Calculated properties

tetragonal BeTa2 (space group I4/mcm) / DFT-r2SCAN / electric field gradient V_zz at Ta: 19.5 ×10²¹ V/m² / Ta-site field-gradient asymmetry parameter: 0.32 / magnitude of C_Q(Ta): 1491 MHz / highest NQR transition frequency for Ta: 316 MHz / electric field gradient V_zz at Be: 0.19 ×10²¹ V/m² / Be-site field-gradient asymmetry parameter: 0.00